DFT results

| compound | space group | system | theory | result |
|---|---|---|---|---|
| BaSrCa2Sb2O | I4mm | - | SCAN | hole effective mass mh* harmonically averaged over directions 0.258 mₑ |
| BaSrZr2O6 | Amm2 | +1% equibiaxial strain in (100) | HSE06@PBE | theoretical smallest direct gap 5.515 eV |